| Formula | Symmetry | System | Functional | Remark | me* [m_0] |
|---|---|---|---|---|---|
| Mg2 S1 Te3 Zn2 | No. 25 | - | r2SCAN meta-GGA | - | 0.19 |
| hexagonal InGaO3 | - | - | r2SCAN+rVV10 | - | 0.22 |
| O6 Pb2 Ti1 Zr1 | No. 99 | +1.2% biaxial strain in the (001) plane | GLLB-SC | doubtful | 1.12 |
| Al2 In1 N6 Sc3 | No. 157 | on the lattice of Ga3Al2InN6 | rev-vdW-DF2 | - | 0.37 |
| TiSi2O6 | C2 | -3.6% uniaxial strain along [010], other dimensions held | DFT (PBE) | doubtful | 7.09 |
| Si4 Sn1 | No. 8 | +1% biaxial strain in the (010) plane, other dimensions held | GLLB-SC | - | 0.26 |
| Mg3Be3Zn2S8 | C2/m | - | WC | - | 0.63 |
| Br1 K3 Mo2 O7 | No. 194 | - | RPBE | doubtful | 3.57 |